{"formula": "calcium ferrite-type MgAl2O4", "sg": "Pnma", "xc": "r²SCAN+rVV10", "calculated band gap [eV]": 6.29}
{"formula": "(0001)-oriented CaTbPd2P2 surface", "sg": "No. 194", "xc": "r²SCAN", "surface energy [J/m²]": 1.24}
{"formula": "EuSiN2", "sg": "P21/c", "xc": "r²SCAN", "volume [Å³ per atom]": 13.5}
{"formula": "4H-silicon carbide", "xc": "r²SCAN", "binding energy of a hydrogen-like donor [meV]": 53.6, "orbital radius of a hydrogen-like donor [Å]": 13.4, "static permittivity that screens a point charge": 10.0}
{"formula": "CuMn15Se15Br", "sg": "No. 8", "xc": "HSE06", "energy of formation [eV per atom]": -1.02}
{"formula": "Ti9GeAs8", "sg": "P-6m2", "case": "(10-10) surface", "xc": "RPBE", "adsorption energy of H by RPBE [eV]": -0.37}
{"formula": "Li5AuO4", "sg": "No. 12", "xc": "r²SCAN", "bulk modulus [GPa]": 84}
{"formula": "(21-30)-oriented Sc4AlZrN4 surface", "sg": "No. 194", "xc": "r²SCAN+rVV10", "surface energy [J/m²]": 2.21}
{"formula": "half-Heusler TaCoSn", "xc": "GGA-PBEsol", "density [g/cm³]": 11.65, "energy above competing phases [meV/atom]": -130}
{"formula": "HfCo3", "sg": "No. 221", "xc": "r²SCAN", "density [g/cm³]": 11.61, "energy above competing phases [meV/atom]": 156, "cohesive energy [eV/atom]": 5.22, "states at Fermi level [per eV per atom]": 1.04}
{"formula": "(0001)-oriented Sn2PBr surface", "sg": "No. 166", "xc": "r²SCAN+rVV10", "surface energy [J/m²]": 0.20}
{"formula": "gadolinium monoxide", "sg": "No. 194", "xc": "r²SCAN+rVV10", "energy of formation [eV per atom]": -3.13}
{"formula": "Na5WSbSe8", "sg": "Pnc2", "xc": "PET-MAD corrected by r²SCAN+rVV10, by classical dynamics", "activation energy of Na's diffusion with 2% of its sites empty, in dynamics under a potential corrected by DFT [eV]": 0.15, "log10 of Na's tracer diffusion coefficient (or its upper limit) at 600 K with 2% of its sites empty, in dynamics under a potential corrected by DFT [cm²/s]": -4.94, "log ionic conductivity of Na (or its upper limit) at 600 K with 2% of its sites empty [log₁₀ of S/cm]": -0.14}
{"formula": "CdZnS2", "sg": "Pmn21", "xc": "HSE06", "calculated least direct gap [eV]": 2.62, "calculated band gap with spin-orbit coupling [eV]": 2.62}
{"formula": "HgSbTeF7", "sg": "No. 2", "xc": "HSE06", "calculated band gap [eV]": 1.99}
{"formula": "MgMn2Fe4Sn6", "sg": "No. 65", "xc": "r²SCAN", "volume [Å³ per atom]": 17.7}
{"formula": "(012)-oriented TaNiP surface", "sg": "No. 62", "case": "spin-restricted", "xc": "GGA-PBEsol", "surface energy [J/m²]": 2.20}
{"formula": "CaCoO2", "sg": "No. 166", "xc": "r²SCAN", "net moment [μB per atom]": 0.00}
{"formula": "Zr6Ni16Si7 G-phase", "xc": "r²SCAN", "root-mean-square Fermi velocity [10⁵ m/s]": 1.81, "plasma frequency along a [eV]": 1.93, "plasma frequency along b [eV]": 1.93, "plasma frequency along c [eV]": 1.93}
{"formula": "KBa2MgMn4As5", "sg": "No. 99", "xc": "r²SCAN+rVV10", "share of the equilibrium shape on its main form of face [%]": 68, "elongation of the equilibrium shape": 1}
{"formula": "CdGaON", "sg": "P-3m1", "xc": "r²SCAN", "density [g/cm³]": 6.55, "energy above competing phases [meV/atom]": 201, "cohesive energy [eV/atom]": 3.66}
{"formula": "Cu14Ni2Te15", "sg": "No. 6", "xc": "r²SCAN", "density [g/cm³]": 6.43, "energy above competing phases [meV/atom]": 92, "cohesive energy [eV/atom]": 3.18, "states at Fermi level [per eV per atom]": 0.53}
{"formula": "Cd29In2Se24S8", "sg": "P-42m", "xc": "r²SCAN+rVV10", "energy of formation [eV per atom]": -0.72}
{"formula": "Ni7Pd2", "sg": "No. 71", "case": "u: 3.0, double counting: fixed, kelvin: 600", "xc": "r²SCAN+DMFT at 600 K with U = 3 eV and a fixed double counting", "magnetic ions' share of the states at the poorer edge of the gap by DMFT, taken as 0 if there is no gap or a wide band sets it [%]": 0.00}